AuGaTe2 (space group P3m1) | LDA (remark: doubtful: it includes the strain energy of another functional's geometry) | ΔHf 0.05 eV per atom
Si9Ge3N16 (space group P1) | PET-OMat-S (machine-learned potential) | ΔHf -0.90 eV per atom